Computed values

With MACE-MPA-0 (machine-learned potential), we obtain for NdMg3 (Fm-3m, cubic) a formation energy of -0.12 eV/atom.
With hybrid DFT (HSE06), we obtain for Ga2Ti6BC (C2/m, monoclinic) a formation energy of -0.66 eV/atom.
Calculations on InWO4 (P21/c, monoclinic) with DFT (r2SCAN) yield a formation energy of -2.01 eV/atom.
Calculations on AlPS2TeSe (P1, triclinic) (superlattice period 1 + 1) with RPA@r2SCAN yield a formation energy of -0.53 eV/atom.